First-principles data

Mg₂YIn₃ (space group C2/m); DFT-PBEsol; density of electronic states g(E) within roughly 0.4 eV on either side of the Fermi level 0.403 states/eV per atom
BaThP₂O₈ (space group C2/c), neutral O vacancy (site 1 of 4), 48-site supercell; PBE0-1/3; computed maximum bandgap in the neighbourhood of the Fermi energy 6.927 eV; computed gap between the highest occupied and lowest unoccupied levels 6.927 eV
ordered In₀.₇₅Al₀.₂₅As₀.₂₅Sb₀.₇₅ (space group P3m1), substitutional Cd impurity at the Al site, 1/4 substitution; DFT (LDA) (remark: doubtful: it includes the strain energy of another functional's geometry); substitution energy E_sub 0.3 eV
TaCo₂B₄(001) slab (space group Immm), 6.2 Å thick film; DFT-HSE06; computed band-gap energy 0.0 eV
Mn₂CoSi (space group I4/mmm), neutral Co-on-Si antisite, 32-site supercell; DFT-r2SCAN; spin polarization ratio near the Fermi energy -4.05 %; largest atomic spin magnetic moment 3.188 μ_B
HfSeTe (space group Cm), neutral Hf vacancy (next to 4 Se and 2 Te), 27-site supercell; HISS; density of electronic states g(E) within roughly 0.4 eV on either side of the Fermi level 0.298 states/eV per atom
RhAl₃(112̄0) slab (space group P6₃/mmc), 10.6 Å thick film; DFT-PBEsol; vacuum work function 4.6 eV
TiWCoPt (space group Pmmm), substitutional Ir impurity at the Pt site, 1/8 substitution; r2SCAN+rVV10+SOC; substitution energy E_sub 0.2 eV
half-Heusler VCoGe, neutral Ge-on-vanadium antisite, 24-site supercell; DFT-r2SCAN; avg. 1NN radial relaxation around the defect (+ outward, − inward) 0.027 Å; maximum atomic displacement in the host lattice 0.027 Å
SrAuP (space group P2₁3), substitutional Y impurity at the Sr site, 1/8 substitution; DFT-HSE06; computed maximum bandgap in the neighbourhood of the Fermi energy 1.011 eV; computed gap between the highest occupied and lowest unoccupied levels 0.000 eV
ordered Mg₀.₅Zn₀.₁₂₅Cd₀.₃₇₅S (space group P1); SG4 (remark: doubtful: it includes the strain energy of another functional's geometry); E_mix (ref. MgCdS₂ and MgZnS₂, both Cm) 1.689 meV atom⁻¹
MoWNi8 (space group P2/m); DFT-PBEsol; density of electronic states g(E) within roughly 0.4 eV on either side of the Fermi level 1.445 states/eV per atom; spin polarization ratio near the Fermi energy -37.59 %; polycrystalline shear modulus in the Voigt-Reuss-Hill approximation 60.74 GPa; Young's modulus E in the Hill approximation 167.4 GPa; highest phonon frequency at q = 0 for the cell used in the calculation 310.1 cm-1; largest atomic spin magnetic moment 0.567 μ_B